## Zn substituting for Ga at the NiAl(001)/GaAs(001) interface, sheet concentration of 1.56×10¹⁴ atoms/cm²
DFT-HSE06 results
remark: a nearly equal site gives another shift; a coarse k-mesh; a lone dopant may differ; an idealized interface; the same calculation in r2SCAN failed its lab check on Si and Ge
dopant-induced shift of the electron Schottky barrier: 0.05 eV

## Sn in place of Si at the interface of CoSi2(111) on Si(111), type B, 0.65×10¹⁴ per cm²
DFT-r2SCAN results
remark: an idealized interface; this method failed its lab check
dopant-induced shift of the electron Schottky barrier: -0.03 eV

## Te in place of Si at the interface of NiSi(100) on Si(111), 0.65×10¹⁴ per cm²
DFT-r2SCAN results
remark: an idealized interface; this method failed its lab check
dopant-induced shift of the electron Schottky barrier: 0.01 eV

## Co in place of Ti at the interface of C54-TiSi2(311) on Si(111), 1.3×10¹⁴ per cm²
DFT-HSE06 results
remark: another sort of site lies lower; an idealized interface; the same calculation in r2SCAN failed its lab check
dopant-induced shift of the electron Schottky barrier: 0.06 eV

## Ge_Si substitutional impurity at the Ti5Si3(0001)∥Si(111) interface, sheet concentration of 1.95×10¹⁴ atoms/cm²
DFT-HSE06 results
remark: another sort of site lies lower; an idealized interface; the same calculation in r2SCAN failed its lab check
dopant-induced shift of the electron Schottky barrier: -0.02 eV

## P in place of Si at the interface of Er3Si5(11-21) on Si(001), 1.69×10¹⁴ per cm²
DFT-r2SCAN results
remark: a lone dopant may differ; an idealized interface; this method failed its lab check
dopant-induced shift of the electron Schottky barrier: -0.02 eV

## HfN(111)/GaN(0001) contact with Si_Ga at the interface, sheet concentration of 0.71×10¹⁴ atoms/cm²
DFT-r2SCAN results
remark: an idealized interface; this method failed its lab check on Si and Ge
dopant-induced shift of the electron Schottky barrier: -0.08 eV

## interfacial Sn occupying the Si site in the C54-TiSi2(311)/Si(111) contact, sheet concentration of 1.3×10¹⁴ atoms/cm²
DFT-r2SCAN results
remark: an idealized interface; this method failed its lab check
dopant-induced shift of the electron Schottky barrier: -0.04 eV

## N in place of Ge or Si at the interface of CoSi2(001) on Si0.5Ge0.5(001), 1.62×10¹⁴ per cm²
DFT-HSE06 results
remark: another sort of site lies lower; an idealized interface; the same calculation in r2SCAN failed its lab check
dopant-induced shift of the electron Schottky barrier: 0.01 eV

## chlorine on an interstitial interface site of a MoSi2(001) film on Si(110), sheet concentration of 0.8×10¹⁴ atoms/cm²
DFT-r2SCAN results
remark: another sort of site lies lower; an idealized interface; this method failed its lab check
dopant-induced shift of the electron Schottky barrier: -0.10 eV

## P_Ge substitutional impurity at the PtGe2(100)∥Ge(001) interface, sheet concentration of 1.55×10¹⁴ atoms/cm²
DFT-r2SCAN results
remark: the Fermi level reaches a band edge; a lone dopant may differ; an idealized interface; this method failed its lab check
dopant-induced shift of the electron Schottky barrier: 0.00 eV

## Be substituting for In at the TiN(001)/InP(001) interface, sheet concentration of 1.43×10¹⁴ atoms/cm²
DFT-HSE06 results
remark: the Fermi level reaches a band edge; a coarse k-mesh; an idealized interface; the same calculation in r2SCAN failed its lab check on Si and Ge
dopant-induced shift of the electron Schottky barrier: 1.22 eV

## C_Ge substitutional impurity at the NiGe(101)∥Ge(111) interface, sheet concentration of 1.79×10¹⁴ atoms/cm²
DFT-r2SCAN results
remark: another sort of site lies lower; the Fermi level reaches a band edge; a lone dopant may differ; an idealized interface; this method failed its lab check
dopant-induced shift of the electron Schottky barrier: 0.10 eV

## Sn_Si substitutional impurity at the TiSi(010)∥Si(110) interface, sheet concentration of 0.8×10¹⁴ atoms/cm²
DFT-r2SCAN results
remark: an idealized interface; this method failed its lab check
dopant-induced shift of the electron Schottky barrier: 0.03 eV

## interfacial indium impurity on germanium lattice sites, NiGe(001) on Ge(001), sheet concentration of 1.03×10¹⁴ atoms/cm²
DFT-r2SCAN results
remark: the Fermi level reaches a band edge; an idealized interface; this method failed its lab check
dopant-induced shift of the electron Schottky barrier: 0.01 eV

## substitutional La on the Co site at the CoSi2(110)/Si(110) interface, sheet concentration of 1.59×10¹⁴ atoms/cm²
DFT-HSE06 results
remark: another sort of site lies lower; a lone dopant may differ; an idealized interface; the same calculation in r2SCAN failed its lab check
dopant-induced shift of the electron Schottky barrier: -0.08 eV

## S_Si at the C49-TiSi2(021)/Si(110) interface, sheet concentration of 1.19×10¹⁴ atoms/cm²
DFT-HSE06 results
remark: another sort of site lies lower; an idealized interface; the same calculation in r2SCAN failed its lab check
dopant-induced shift of the electron Schottky barrier: -0.01 eV

## F as an interstitial at the interface of ScSi(010) on Si(001), 1.69×10¹⁴ per cm²
DFT-HSE06 results
remark: the Fermi level reaches a band edge; an idealized interface; the same calculation in r2SCAN failed its lab check
dopant-induced shift of the electron Schottky barrier: 0.01 eV

## interfacial P occupying the Si site in the C54-TiSi2(010)/Si(001) contact, sheet concentration of 1.35×10¹⁴ atoms/cm²
DFT-r2SCAN results
remark: a nearly equal site gives another shift; an idealized interface; this method failed its lab check
dopant-induced shift of the electron Schottky barrier: 0.00 eV

## chlorine on an interstitial interface site of a HfSi2(010) film on Si(001), sheet concentration of 1.69×10¹⁴ atoms/cm²
DFT-r2SCAN results
remark: another sort of site lies lower; a lone dopant may differ; an idealized interface; this method failed its lab check
dopant-induced shift of the electron Schottky barrier: 0.12 eV

## C in place of Si at the interface of Ti5Si3(10-11) on Si(001), 1.69×10¹⁴ per cm²
DFT-r2SCAN results
remark: another sort of site lies lower; a lone dopant may differ; an idealized interface; this method failed its lab check
dopant-induced shift of the electron Schottky barrier: 0.00 eV

## N in place of Si at the interface of CoSi2(111) on Si(111), type A, 1.95×10¹⁴ per cm²
DFT-r2SCAN results
remark: another sort of site lies lower; an idealized interface; this method failed its lab check
dopant-induced shift of the electron Schottky barrier: 0.10 eV

## As in place of Ge or Si at the interface of C49-TiSi2(010) on Si0.5Ge0.5(001), 1.62×10¹⁴ per cm²
DFT-HSE06 results
remark: an idealized interface; the same calculation in r2SCAN failed its lab check
dopant-induced shift of the electron Schottky barrier: 0.12 eV

## interfacial Al occupying the Si site in the C54-TiSi2(111)/Si(001) contact, sheet concentration of 0.56×10¹⁴ atoms/cm²
DFT-r2SCAN results
remark: an idealized interface; this method failed its lab check
dopant-induced shift of the electron Schottky barrier: 0.02 eV

## substitutional O on the N site at the Pt(311)/GaN(10-10) interface, sheet concentration of 2.02×10¹⁴ atoms/cm²
DFT-HSE06 results
remark: a lone dopant may differ; an idealized interface; the same calculation in r2SCAN failed its lab check on Si and Ge
dopant-induced shift of the electron Schottky barrier: -0.57 eV

## Sb_Si at the A-type CoSi2/Si(111) interface, sheet concentration of 0.65×10¹⁴ atoms/cm²
DFT-r2SCAN results
remark: an idealized interface; this method failed its lab check
dopant-induced shift of the electron Schottky barrier: -0.06 eV

## Ni_Ti at the C49-TiSi2(021)/Si(110) interface, sheet concentration of 1.19×10¹⁴ atoms/cm²
DFT-HSE06 results
remark: another sort of site lies lower; a nearly equal site gives another shift; an idealized interface; the same calculation in r2SCAN failed its lab check
dopant-induced shift of the electron Schottky barrier: 0.23 eV

## interfacial tin impurity on silicon lattice sites, TiN(001) on Si(001), sheet concentration of 1.35×10¹⁴ atoms/cm²
DFT-HSE06 results
remark: a coarse k-mesh; an idealized interface; the same calculation in r2SCAN failed its lab check
dopant-induced shift of the electron Schottky barrier: -0.01 eV